Calculated properties

With PBEsol, we obtain for diffusion of the interstitial O along the coincidence interface of Si-terminated NiSi2(111) with N-terminated TiN(111) (matched at 7:12 surface cells, rotated by 10.9°, TiN strained by -2.8% and -2.8%) (remark: the same calculation in r2SCAN missed its lab check; an idealized interface; some host atoms leave their sites in the lowest form) a barrier height for diffusive migration along [-101] of 1.68 eV, a barrier height for diffusive migration along [1-21] of 1.68 eV, a migration barrier along the easiest direction, referenced to bulk of 0.94 eV and a migration barrier in the easiest direction minus the bulk's, plus the segregation energy of -0.90 eV.
With r2SCAN, we obtain for diffusion of the Cu vacancy along the coincidence interface of Al-terminated θ-CuAl2(001) with Ta-terminated WC-type TaN(0001) (3:15 heterointerface supercell, azimuthal angle 15°, misfit strain of 0.1% and -3.7% accommodated in TaN) (remark: this method missed its lab check; an idealized interface) a barrier height for diffusive migration along [010] of 1.17 eV, a barrier height for diffusive migration along [-100] of 1.17 eV, a migration barrier along the easiest direction, referenced to bulk of 0.34 eV and a migration barrier in the easiest direction minus the bulk's, plus the segregation energy of -0.36 eV.